Computed values

Compound; Symmetry; Theory; Result
Sc4SiTe2Se; P2/m; r²SCAN; "second-order elastic constant C44 59.1 GPa; second-order elastic constant C55 57.1 GPa; second-order elastic constant C66 49.2 GPa; second-order elastic constant C15 -15.0 GPa; second-order elastic constant C25 15.8 GPa; second-order elastic constant C35 -0.1 GPa"
rubidium uranium neptunium sulfide Rb3UNp3S8; R-3m; r2SCAN+rVV10; average electron effective mass 9.00 m₀